DFT-PBE run on wolframite-type scandium orthotantalate (remark: doubtful) finished: hole effective mass mh* harmonically averaged over directions = 3.175 m_0
DFT (LDA) run on MgCd2PbO4 (Amm2) (remark: doubtful) finished: hole effective mass mh* harmonically averaged over directions = 3.344 m_0
DFT-PBE run on Zn3STe2 (C222) finished: hole effective mass mh* harmonically averaged over directions = 0.232 m_0
optB86b-vdW run on HfZr2O6 (P-3m1), pressurized to 2 GPa finished: hole effective mass mh* harmonically averaged over directions = 0.723 m_0
GLLB-SC run on ordered BaHf0.5Zr0.5O3 (P4/mmm) (remark: doubtful) finished: hole effective mass mh* harmonically averaged over directions = 1.641 m_0
PBE+D3(BJ) run on ordered MoSe0.25S1.75 (Cm) finished: hole effective mass mh* harmonically averaged over directions = 0.740 m_0
mBJ run on Si2GeO6 (C2) (remark: doubtful) finished: hole effective mass mh* harmonically averaged over directions = 4.243 m_0
DFT-r2SCAN run on orthorhombic ε-gallium sesquioxide (remark: doubtful) finished: hole effective mass mh* harmonically averaged over directions = 1.822 m_0
DFT-PBE run on LaBi2FeO6 (R3) (remark: doubtful) finished: hole effective mass mh* harmonically averaged over directions = 1.992 m_0
DFT-r2SCAN run on Pb2TiSnO6 (Pmm2), [100] axis strained uniaxially by +0.5% finished: hole effective mass mh* harmonically averaged over directions = 0.602 m_0, E_strain = 0.197 meV/atom, axial stress under uniaxial loading (tensile positive) = 0.956 GPa
DFT (LDA) run on ScGaSi2O7 (C2) finished: hole effective mass mh* harmonically averaged over directions = 2.086 m_0
mBJ run on Zn2SiGeN4 (Pc), -1% biaxial strain in the (001) plane finished: hole effective mass mh* harmonically averaged over directions = 1.270 m_0
r2SCAN+rVV10 run on ordered Ti0.5Zr0.5GeO4 (I-4m2) (remark: doubtful) finished: hole effective mass mh* harmonically averaged over directions = 2.238 m_0
optB86b-vdW run on HfTi3O8 (C2/m), -1.5% uniaxial strain along [001] finished: hole effective mass mh* harmonically averaged over directions = 2.963 m_0
DFT-r2SCAN run on LiAuTa2O6 (R3) (remark: doubtful) finished: hole effective mass mh* harmonically averaged over directions = 1.496 m_0
DFT-r2SCAN run on In2GaAlO6 (Cm), -1% biaxial strain in the (001) plane finished: hole effective mass mh* harmonically averaged over directions = 2.271 m_0, E_strain = 2.043 meV/atom, mean in-plane stress σ∥ (positive = tensile) = -2.553 GPa